Simulation summary

Within r²SCAN ΔSCF on r²SCAN+rVV10 geometries, an S atom (bonded to 2 O, and to 2 Ru of the surface) of intact adsorbed SO2 on Ru(0001) with a quarter monolayer of atomic oxygen adsorbed at hcp hollows in a (2×2) arrangement (0.99 nm⁻² coverage) (remark: not checked against measurements) is found to have a XPS chemical shift of S 2p3/2 vs. S bonded to 2 O in SO2(g) (adsorbate-free surface work function added) of -4.66 eV, an initial-state S 2p3/2 binding energy shift (vs. S bound to 2 O in gaseous SO2, work function of the adsorbate-free surface added) of -0.25 eV and a final-state (FS) term of the S 2p3/2 CLS (ref. S bound to 2 O in SO2 gas, adsorbate-free surface WF added) of -4.41 eV.
An S atom (bonded to 2 C, and to Co of the surface) of intact adsorbed thiophene on clean (0001) surface of cobalt (1.19 nm⁻² coverage) was studied in RPBE ΔSCF on r²SCAN+rVV10 geometries (remark: not checked against measurements; at best metastable, as a reacted form is lower), where its core-level S 2p3/2 binding-energy shift (relative to S bonded to 2 C in gaseous thiophene, after adding the adsorbate-free surface's work function) equals -1.49 eV.
Within r²SCAN ΔSCF on r²SCAN+rVV10 geometries, an S atom (bonded to 4 W of the surface) of reacted SOCl2 (split into S (on W), O (on W) and 2 × Cl (on W)) on clean (110) surface of tungsten (0.88 nm⁻² coverage) (remark: not checked against measurements; other products may be lower) is found to have a vacuum-referenced S 2p3/2 BE shift (WF of the adsorbate-free surface added) from S coordinated to O and 2 Cl in SOCl2 vapor of -7.55 eV, an initial-state part of the S 2p3/2 shift (relative to S bonded to O and 2 Cl in gaseous SOCl2, after adding the adsorbate-free surface's work function) of -3.86 eV and a final-state (screening) part of the S 2p3/2 shift (relative to S bonded to O and 2 Cl in gaseous SOCl2, after adding the adsorbate-free surface's work function) of -3.69 eV.
Within r²SCAN ΔSCF on r²SCAN+rVV10 geometries, an S atom (in CH3O3S, which has no bond to the surface; bonded to 3 O and C; accepting an H bond from N) of reacted MeSO3H (split into CH3O3S (with no bond to the surface) and H (on N)) on amorphous Si2N2O terminated with 1.7 NH2, 3.4 OH and 3.4 NH per nm² (0.85 nm⁻² coverage) (remark: not checked against measurements; one small patch, and a learned potential made the glass; the surface is metastable, as it has a lower form; other products may be lower) is found to have a shift in sulfur 2p3/2 binding energy from that of sulfur bonded to 3 O and C in methanesulphonic acid vapour of -2.35 eV, an initial-state part of the S 2p3/2 shift (relative to S bonded to 3 O and C in gaseous MeSO3H) of -1.15 eV and a final-state (screening) part of the S 2p3/2 shift (relative to S bonded to 3 O and C in gaseous MeSO3H) of -1.20 eV.